SevenNet-l3i5 (machine-learned potential) run on ZrTiCl4F2 (I4/mmm) (remark: doubtful: the cell and its end members may not have kept one structure) finished: enthalpy of mixing ΔH_mix from the Fm-3m end members ZrTiF6 and ZrTiCl6 = 44.54 meV per atom